a shorted capacitor of polar (Pca21) Hf0.5Zr0.5O2 (001) between O-ended RuO2(100) electrodes (8 cation planes thick, ordered alloy, rutile RuO2 strained to fit the film, abrupt single-domain model, polarization counted from cubic fluorite, with 1/2 N added for each outermost cation at its top interface, polarized toward the top interface) was studied in TASK on r2SCAN+rVV10 geometries (remark: not checked against measurements; sensitive to spin; sensitive to spin in the reference capacitor; the reference film became distorted at an interface), where its shift of the top interface's electron barrier from the stoichiometric interface's equals 1.33 eV.